Calculated properties

Calculations on farringtonite (tribasic magnesium phosphate) with r2SCAN yield a hole eff. mass (a direction) of 2.6 m_e and an out-of-plane hole effective mass (⊥ ab) of 27 m_e.